DFT results

YScN2 in No. 12 (-3% strain applied along the [010] axis) was studied in MACE-MPA-0 (machine-learned potential), where its atomic volume equals 13.0 A^3/atom.
Within GGA-PBEsol, TaIr in P4/nmm is found to have an electronic density of states near the Fermi level (within about 0.2 eV) of 0.862 states/eV per atom and an average band velocity magnitude at EF of 4.189 10⁵ m/s.
Within r²SCAN, C6H28N6S6Pb2 in No. 2 (remark: doubtful: the cell isn't fully relaxed; without LO-TO splitting) is found to have an ω_max(Γ) of 3448 cm-1.
Within HSE06+D3(BJ), W2VSnS8 in Imm2 (remark: doubtful: the cells may be in different spin or electronic states, so their differences needn't come from the stated change) is found to have a net spin moment of 0.09 μB per atom.